Calculated properties

## BiOI [C2/m, #12]
DFT (LDA) results
calculated smallest valence-to-conduction band gap at the same k-point: 1.248 eV
experiment: BiOI (P4/nmm): smallest direct gap 1.94 eV (298 K, optical absorption)

## LiCd2GaO4 [I-42m]
hybrid DFT (HSE06) results
calculated smallest valence-to-conduction band gap at the same k-point: 2.472 eV